SbTeI (R3m)
functional: HSE
calculated energy band gap: 1.23 eV
lab value: SbTeI (phase not stated): optical gap 1.28 eV (in the basal plane, E perpendicular to c)